Computed values

Within r2SCAN ΔSCF on r2SCAN+rVV10 geometries, a surface Mo atom (bonded to H, O and 10 Mo, and to C of the adsorbate; 1.2 Å below the adsorbate-free surface's top heavy atom) beside reacted InMe3 (split into CH3In (on Mo) and 2 × CH3 (on Mo)) on half-monolayer (2×1) phase of O in triply coordinated sites on Mo(110) (coverage 0.89 per nm²) (remark: its lab check passed, but had no case like this; other products may be lower) is found to have a core-level Mo 3d5/2 binding energy (from the Fermi level, calibrated to one measured line) of 228.05 eV, a core-level Mo 3d5/2 binding-energy shift (relative to the substrate's own line) of 0.15 eV, an initial-state part of the Mo 3d5/2 shift (relative to the substrate's own line) of 0.27 eV and a final-state (screening) part of the Mo 3d5/2 shift (relative to the substrate's own line) of -0.12 eV.
Within RPBE ΔSCF on r2SCAN+rVV10 geometries, a Mo atom (in Cl4Mo; bonded to 4 Cl, and to 2 W of the surface) of the adsorbed product of the step MoCl5 → MoCl4* + Cl* on clean (110) surface of tungsten (coverage 0.88 per nm²) (remark: its lab check passed, but had no case like this; its calibration, in a metal, may not carry over; the product may have lower forms; less sure for a transition metal in a compound) is found to have a core-level Mo 3d5/2 binding energy (from the Fermi level, calibrated to one measured line) of 227.78 eV.